1. free-standing ZrO₂ slab (parent phase: antipolar orthorhombic Pbca, orientation: (001), cation layers: 6), indices referred to a 10.1 × 5.3 × 5.1 Å cell, clean surfaces, 2 Gd substituting for Zr and 1 O vacancy per 53 Å² surface cell, dopants in the second cation layer from the surface: LDA on r2SCAN+rVV10 geometries (remark: not checked against measurements) dopant formation energy with bixbyite Gd₂O₃ as source and monoclinic ZrO₂ as sink -0.439 eV per Gd, change in vacuum-level discontinuity on dopant incorporation (surface near the dopants minus remote surface) 1.03 eV